Calculated properties

compound  space group  case  theory  remark  result
Sn2PtCdO6  Cmmm, no. 65  -0.75% [001] uniaxial strain  r2SCAN+SOC  -  DOS near E_F (about ±0.2 eV) 0.066 states/eV per atom
CoLaP  I4_1md, no. 109  in the unit cell of LaRhP  r2SCAN+rVV10  -  DOS near E_F (about ±0.2 eV) 0.336 states/eV per atom; DOS spin polarization near E_F -25.74 %; max. atomic spin moment m_s 1.473 μB
NbTaSi3C5  P3m1, no. 156  under 4.5 GPa pressure  LDA  doubtful: the average over energy may be far from the value at the Fermi level itself, and can even change the other way  DOS near E_F (about ±0.2 eV) 0.355 states/eV per atom
AgPdY2  P4/mmm, no. 123  ε_biax = +1% in the (110) plane  HSE06  -  DOS near E_F (about ±0.2 eV) 0.570 states/eV per atom; total energy per atom referenced to zero strain 1.767 meV per atom; avg. in-plane stress (+ = tension) 1.230 GPa
NbZnF6  P312, no. 149  under 20 GPa pressure  rSCAN  -  DOS near E_F (about ±0.2 eV) 1.149 states/eV per atom
RuHf3  Immm, no. 71  -  LDA  -  DOS near E_F (about ±0.2 eV) 0.898 states/eV per atom; average v_F 3.302 10⁵ m/s
Au2Ca  Imma, no. 74  in the unit cell of CaZn2  r2SCAN  -  DOS near E_F (about ±0.2 eV) 0.326 states/eV per atom; directionally averaged bare plasma frequency 5.383 eV; orientation-averaged ρλ product 15.03 10⁻¹⁶ Ω m²
Sr2Ru4Si3Ge  Amm2  at 5 GPa  PBEsol  -  DOS near E_F (about ±0.2 eV) 0.393 states/eV per atom
Lu4PAsBiSb  P2/m, no. 10  -  PBEsol  -  DOS near E_F (about ±0.2 eV) 0.193 states/eV per atom; shear modulus (VRH average) 46.36 GPa; isotropic Young's modulus in the Voigt–Reuss–Hill (VRH) scheme 115.9 GPa; ν_VRH 0.249; aggregate compressional wave velocity V_P 3.777 km s⁻¹; transverse acoustic velocity v_T in polycrystalline form 2.182 km s⁻¹
SnCoCuAu  P3m1, no. 156  -  PBEsol  -  DOS near E_F (about ±0.2 eV) 0.640 states/eV per atom; average v_F 3.488 10⁵ m/s; shear modulus (VRH average) 17.23 GPa; isotropic Young's modulus in the Voigt–Reuss–Hill (VRH) scheme 49.33 GPa; elastic constant C11 140.4 GPa; elastic constant C12 123.2 GPa
RuIr2Ba  R3m, no. 160  -  r2SCAN+rVV10  -  DOS near E_F (about ±0.2 eV) 1.174 states/eV per atom; average v_F 2.678 10⁵ m/s
TiMo5RuAg  Pmm2  -  HSE06  -  DOS near E_F (about ±0.2 eV) 0.624 states/eV per atom
Ir2HfSc2  P-3m1, no. 164  -  TM  -  DOS near E_F (about ±0.2 eV) 0.598 states/eV per atom
CoMoVTi  F-43m, no. 216  -  M06-SX  -  DOS near E_F (about ±0.2 eV) 0.161 states/eV per atom; average v_F 3.589 10⁵ m/s
RuZr2Ti  I4/mmm, no. 139  -  GAM  -  DOS near E_F (about ±0.2 eV) 1.080 states/eV per atom
C15 Cr2Nb  -  uniaxial strain ∥ [110]: +2.4%, transverse dimensions constant  WC  -  DOS near E_F (about ±0.2 eV) 1.185 states/eV per atom